Computed values

Hf3Si (P4_2/n); r²SCAN; formation energy -0.6 eV atom⁻¹
zinc-blende MnTe; r²SCAN; formation energy -0.6 eV atom⁻¹ [measured: MnTe (P63/mmc): formation enthalpy = -108.7 kJ/mol (298 K)]
MgTiB4 (Pmmm), spin-orbit: if heavy; r²SCAN; minimum over directions of the phonon-limited resistivity ρ at 300 K (r2SCAN, with SOC correction if any) 11.94 μΩ·cm; ratio of worst-direction to best-direction resistivity in r2SCAN, after any SOC correction 1.44; Ziman resistivity ρ_e-ph at T = 77 K (r²SCAN plus SOC correction, if any) 0.38 μΩ·cm; phonon-limited (1/ρ)(dρ/dT) at T = 300 K 0.559 % per K; τ_Drude (300 K, r2SCAN, SOC-corrected where applicable) 14.9 fs; Drude plasma energy at the r2SCAN level, with any correction for the spin-orbit interaction 4.97 eV
ScIrSe3(001) (Pna2_1); r2SCAN+rVV10 (remark: may be polar); surface energy 0.7 J m⁻²
Li3Ag2F4(10-10) (P3m1), another termination; r²SCAN; surface energy 0.6 J m⁻²
ZnGa4Sb4Te(2-12) (P1); r2SCAN+rVV10; surface energy 0.6 J m⁻²
rock-salt MgSe (Fm-3m); HSE06, of the electrons alone, at long wavelengths; optical anisotropy Δn 0.000; refractive index (RI) 2.426 [measured: refractive index = 2.44 (rock salt, at 589 nm)]
Cu5Zn3Al3 (P3m1); r²SCAN; transport spin polarization (negative if minority spins dominate) 0.00 %; minimum directional plasma frequency 5.07 eV; max. eigenvalue of the ω_p tensor 7.64 eV; resistivity–mean free path product 11.9 10⁻¹⁶ Ω m²; best-axis ρλ product 9.9 10⁻¹⁶ Ω m²; ρ_0λ along the worst transport axis 19.6 10⁻¹⁶ Ω m²
Al2HfO5 (Cmcm), temperature: 300, carriers: holes, doping: 19; r²SCAN; ratio of the maximum p-type power factor along the best axis to the worst-axis power factor at the same carrier concentration (AMSET, 300 K) 3.2; maximum p-type thermoelectric figure of merit at 300 K (assumed κ_L) 0.16; DP constant for holes 2.1 eV; optical dielectric constant (AMSET input) 3.3; effective POP energy 68 meV
cubic perovskite LaAlO3; HSE; calculated electronic band gap 4.9 eV [measured: LaAlO3 (perovskite): band gap = 5.6 eV (d-state bandgap)]
P4S6 (P2_1/c); HSE; calculated electronic band gap 3.0 eV
ordered Sn0.5Ge0.5Sb0.5P0.5 (P4mm); rev-vdW-DF2; formation energy 0.0 eV atom⁻¹
K2CoPt2S4 (C2/m), (010) surface; r²SCAN; VBM depth below vacuum 3.1 eV
LiMoO2 (P-1); Boltzmann equation in r2SCAN; fraction of the phonon thermal conductivity carried by interband tunneling at 300 K (r2SCAN BTE) 8.04 %; max/min LTC anisotropy at 300 K (DFT-r2SCAN + BTE) 2.57; minimum over directions of the lattice thermal conductivity κ_l at 300 K from r2SCAN Boltzmann transport 3.73 W/(m·K); average phonon broadening relative to mode frequency at 300 K from the BTE with the r2SCAN functional 3.26 %; BTE-calculated mean phonon thermal conductivity κ_ph at 300 K using the r²SCAN functional 7.13 W/(m·K)
Cd3MnO4 (Pm-3m); r2SCAN+U; formation energy -1.5 eV atom⁻¹
KAsTeS (Cc); HSE; calculated electronic band gap 1.1 eV